Calculated properties

RbKBi2O4 (space group C2) by HSE06 -> calculated band gap E_g 2.9 eV
AsCu3O8Zn (space group R3m) by r2SCAN -> calculated band gap E_g 0.8 eV
Sc5ZrSi4 (space group P4/m) by PBE -> calculated band gap E_g 0.0 eV
Cs2F6HgZn (space group Fm-3m) by r2SCAN+rVV10 -> calculated band gap E_g 2.3 eV